Simulation summary

Crystal & Symmetry & Case & Theory & Ionisation energy [eV] & experiment \\
\hline
MgHfAs2 & R3m, #160 & (11-20) surface plane, 5.7 Å thick film & HSE06 hybrid DFT & 4.72 & - \\
HfSnSSe3 & Pm & sheet, 2 layers & r2SCAN+rVV10 & 6.24 & - \\
AlBP2 & Pmn21, #31 & (100) surface plane, 15.5 Å thick film & r2SCAN meta-GGA & 5.28 & - \\
MgCd3S2Te2 & Cm, #8 & (010) surface plane, 10.9 Å thick film & HSE06 hybrid DFT & 6.15 & - \\
Ca2MnO4 & Pbam, #55 & (010) surface plane, 4.6 Å thick film & HSE06 hybrid DFT & 5.19 & - \\
Cd2SSe & I41/amd, #141 & (110) surface plane, 7.8 Å thick film & DFT (PBEsol) & 5.08 & - \\
B-Ta2O5 & - & (001) surface plane, 10.7 Å thick film & DFT (PBEsol) & 7.89 & - \\
SnO2 & Pnma, #62 & (001) surface plane, 5.6 Å thick film & HSE06 hybrid DFT & 8.94 & SnO2 (P42/mnm): ionisation energy 7.9 eV \\